Computed values

| Compound | Space group | Functional | Total magnetic moment per atom [μB/atom] |
|---|---|---|---|
| monoclinic CoLi$_4$Mn$_3$O$_8$ | C2/m, monoclinic | r2SCAN+U | 0.50 |